Simulation summary

Formula  Symmetry  System  Theory  Remark  Result
RhPt3Sb8  R-3  (0001) surface, 7.4 Å thick layer  SOGGA  -  density of electronic states g(E) within roughly 0.2 eV on either side of the Fermi level 0.616 states/eV per atom
In5GaP4Sb2  P3m1  neutral missing indium atom (site 5 of 5), 36-atom simulation cell  HSE06 hybrid DFT  doubtful  total spin moment ms of the cell 0.500 μB; largest on-site spin moment 0.132 μB
Ba2Pt5Au5  Pmmm  strontium dopant on a barium site (next to 6 Au and 12 Pt), substitution level 1/4  HLE17  -  density of electronic states g(E) within roughly 0.4 eV on either side of the Fermi level 0.319 states/eV per atom
Ca8BiAs3O2  Amm2  -  GGA-PBEsol  -  harmonic average of the effective mass of holes over crystal directions 0.279 m_e; ΔE_mix vs. I4/mmm Ca4Bi2O and I4/mmm Ca4As2O 11.04 meV atom⁻¹
ordered Ga0.4Al0.6As0.8Sb0.2  Imm2  (010) surface, 6.1 Å thick layer  DFT-LDA  doubtful  WF 4.94 eV
V15Al  Pm-3m  neutral boron interstitial, 32-atom simulation cell  HSE06 hybrid DFT  -  density of electronic states g(E) within roughly 0.4 eV on either side of the Fermi level 0.880 states/eV per atom
IrIn2O6  P42/mnm  (001) surface, 14.7 Å thick layer  GGA-PBEsol  doubtful  surface energy per unit area 1.62 J/m²
MgBi2O6  P42/mnm  Re substituting for Bi, 1 in 8  r2SCAN+D3(BJ)  -  ΔE_sub -3.57 eV
Ti3Rh2NiGaAl2  Amm2  -  GGA-PBEsol  -  Hill-averaged shear modulus GH 78.06 GPa; modulus of elasticity (Hill average) 203.1 GPa; Poisson's ratio (Hill) 0.301
IrCu3  P4/nmm  (100) surface, 4.0 Å thick layer  SG4  -  density of electronic states g(E) within roughly 0.2 eV on either side of the Fermi level 0.675 states/eV per atom
Li3BaNb4O12  Im-3  neutral missing niobium atom, 40-atom simulation cell  HSE06 hybrid DFT  -  density of electronic states g(E) within roughly 0.4 eV on either side of the Fermi level 0.555 states/eV per atom
YCrPt6  P4/mmm  neutral Y-on-Pt antisite (next to 8 Pt and 4 Y), 32-atom cell  r2SCAN meta-GGA  -  density of electronic states g(E) within roughly 0.4 eV on either side of the Fermi level 0.763 states/eV per atom; degree of spin polarisation around EF 37.55 %; total spin moment ms of the cell 12.43 μB; largest on-site spin moment 3.294 μB